Calculated properties

DFT-PBEsol run on cubic Tl₂SiCl₆ [Fm3̄m] finished: mean electron mass = 0.49 m_e